First-principles data

At the SevenNet-l3i5 (machine-learned potential) level, monoclinic Zr2TaS6 (C2/m) (remark: doubtful: it includes the strain energy of another functional's geometry) shows a formation energy of -1.33 eV per atom. At the PBEsol level, rhombohedral CoNbO3 (R-3) (remark: not the ground state) shows a formation energy of -1.88 eV per atom. According to PET-OMAD-S (machine-learned potential), PtPdSi (Pnma) has a formation energy of -0.78 eV per atom. According to MS0, tetragonal TiNi6Si (P4/mmm) (remark: doubtful: it includes the strain energy of another functional's geometry) has a formation energy of -0.43 eV per atom. According to r²SCAN, cubic ordered HfRu2Sn0.25Ge0.75 (Pm-3m) has a formation energy of -0.71 eV per atom. At the SevenNet-0 (machine-learned potential) level, monoclinic PtAgF4 (C2/m) shows a formation energy of -1.15 eV per atom. According to RPA@r²SCAN, tetragonal WAs (P4/nmm) has a formation energy of 0.09 eV per atom. According to HSE06, trigonal ordered Ga0.5Sc0.5N (P-3m1) (remark: doubtful: it includes the strain energy of another functional's geometry) has a formation energy of -1.10 eV per atom.